Simulation summary

When (111)-twinned MnP-type NiSi with Ni replaced by Si at the twin boundary (0.88 at/nm² of solute) is calculated with r²SCAN (remark: not checked against measurements), the E_seg at the most stable site vs. the same site type in bulk NiSi (negative if bound) is -1.32 eV. We ran r2SCAN + Landauer transport on Co at the (10-13)[1-210] symmetric tilt boundary in hexagonal close-packed Ru (on Ru sites, solute coverage 4.5 atoms/nm²) (remark: this method missed its lab check on pure metals' clean boundaries; the functionals differ widely on the added resistance; what a magnetic solute adds depends strongly on the functional; the functionals differ on the solute's moment; may not be converged) and found that its segregation-induced change in GB specific resistance is 0.078 fΩ m², its specific resistance (resistance × area) is 0.397 fΩ m², its mean electron reflection probability is 41.1 % and its Landauer conductance per unit area is 1.036 ×10¹⁵ S/m². When O substitutional at the Se site of freestanding single-layer 1T-HfSe2 is calculated with r2SCAN+rVV10 (remark: a lower bound, as the guest's own compounds aren't counted; not checked against measurements), the E^f(q = 0) at the Hf-rich limit, O chemical potential set by gaseous O2 is -5.07 eV and the E^f(q = 0) at the Se-rich limit, O chemical potential set by gaseous O2 is -2.87 eV. We ran PBE0-D3(BJ) on the gas-phase reaction Co(thd)3 → Co(thd)2 + thd (thd: 2,2,6,6-tetramethyl-3,5-heptanedionato) (remark: not checked against measurements; the functionals disagree widely) and found that its bond dissociation energy at 298 K (as an enthalpy) is 192.7 kJ mol⁻¹ and its ΔS(298 K, 1 bar) for the reaction is 270 J/(mol K). When a Ta substitutional on Hf (Ta_{Hf}) in baddeleyite-type HfO2 (under the most favourable growth conditions for the dopant, Δμ_Ta = -0.09 eV and Δμ_Hf = -2.83 eV relative to the elemental phases) is calculated with r2SCAN with HSE06 band edges (remark: not checked against measurements), the E_f(q = +1, EF = E_VBM) is -3.83 eV, the E_f(q = 0, EF = E_VBM) is 0.64 eV, the E_f(q = -1, EF = E_VBM) is 5.61 eV, the E_f(q = -3, EF = E_VBM) is 17.12 eV and the formation energy with the Fermi level at midgap is -0.99 eV. When a Ba substitutional on Y (Ba_{Y}) in bixbyite Y2O3 (site 8a, first coordination shell 6 × O, average site–O distance 2.28 Å) is calculated with HSE06, the r_min(Ba–O), charge state q = +1 is 2.50 Å, the Ba off-site displacement, q = +1 is 0.02 Å, the r_min(Ba–O), charge state q = 0 is 2.53 Å, the Ba off-site displacement, q = 0 is 0.03 Å, the r_min(Ba–O), charge state q = -1 is 2.57 Å and the Ba off-site displacement, q = -1 is 0.00 Å. When a free-standing (110) film of 3 cation layers cut from rutile (P42/mnm) TiO2 (bare) is calculated with one-shot HSE06 on r2SCAN+rVV10 orbitals and geometries (remark: not checked against measurements), the surface energy σ (mean of both faces) is 0.83 J m⁻². We ran r2SCAN+rVV10 on the band of the Ga-O stretch of OH bonded to Ga (mixed with the bend of OH bonded to two Zn; the lower in wavenumber of 2 such; one mode per cell) on amorphous InGaZnO4 surface carrying 6.9 × 10¹⁴ OH/cm² (1.2 nm² surface cell) (remark: such values missed their lab check in r2SCAN+rVV10; one small patch, and a learned potential made the glass) and found that its harmonic frequency is 633 cm^-1. When gaseous NiCpF (name: (cyclopentadienyl)fluoronickel) is calculated with PBE0-D3(BJ)//ωB97X-D3(BJ) (remark: not checked against measurements), the ionization energy without geometry relaxation is 8.96 eV, the adiabatic ionization energy (AIE) is 8.68 eV, the vertical electron affinity EA_v is 0.88 eV and the vertical electron detachment energy of the anion is 1.73 eV. When bis(acetylacetonato)dioxomolybdenum adsorbed on a full inhibitor layer of acetic acid (bound by AcOH → C2H3O* + O* + ½ H2; 3.9 per nm²), less one molecule per cell, on clean Mo(110) (surface cell area 1.54 nm²) is calculated with r2SCAN+rVV10 (remark: not checked against measurements), the molecular E_ads, negative for exothermic adsorption is -3.76 eV. When a Si atom (bonded to 4 Si at 2.35 to 2.42 Å; 1.3 Å from the defect's centre; 0.5 Å into the Si from the interface) at an O vacancy (charge 0; 0.6 Å into the amorphous SiO2 from the interface) in a stack of SiO2-on-silicon system with (110) substrate orientation is calculated with PBEsol ΔSCF on HSE06 geometries (remark: atoms' shifts narrowly missed their lab check; one small model of the interface; the frozen core made Si's shifts 12% too large in test molecules), the Si 2p core-level shift relative to the mean binding energy inside defect-free Si is 0.04 eV, the initial-state (IS) core-level shift ΔEIS of Si 2p, with the mean binding energy inside the defect-free silicon taken as zero is -0.12 eV and the core-hole relaxation contribution to the Si 2p photoelectron binding-energy shift, with zero at the mean line inside the defect-free silicon is 0.16 eV. We ran r²SCAN on S on Si's site at the single Shockley stacking fault (4,2) on (0001) in SiC [P63mc] (6H polytype, Zhdanov numbers counted towards the Si face, charge 0) and found that its QTAIM charge of S in the site adjacent to the fault plane is 0.11 e, its shortest interatomic distance from S at the site adjacent to the fault plane (closest site) is 1.804 Å, its Q_Bader(S), far from the fault is 0.25 e, its shortest bond length of S in the bulk-like region away from the fault is 1.807 Å and its relaxation volume Ω_rel in the bulk-like region distant from the fault is 3.9 Å^3.